[DFT-r2SCAN] CdGaAlSTeSe2 in P1: static permittivity = 9.3
[DFT-PBEsol] ScGaZnO4 in R3m: static permittivity = 16.0
[DFT-PBEsol] rhombohedral ordered Mg0.5Hg0.25Zn0.25S in R3m, No. 160 (remark: doubtful): static permittivity = 9.9
[DFT-r2SCAN] tetragonal potassium thallium tantalum selenide K2TlTaSe4 in I-42m, No. 121, -2.4% biaxial strain parallel to (001): static permittivity = 13.0
[DFT-PBEsol] monoclinic rubidium sodium magnesium oxide RbNaMgO2 in C2/c, No. 15: static permittivity = 12.9
[DFT-r2SCAN] rhombohedral potassium scandium thallium iodide K2ScTlI6 in R3, No. 146: static permittivity = 9.5
[DFT-PBEsol] NaLiGa2S4 in I-4: static permittivity = 8.0
[DFT-r2SCAN] hexagonal rubidium sodium hydride RbNa5H6 in P-62m, No. 189: static permittivity = 24.9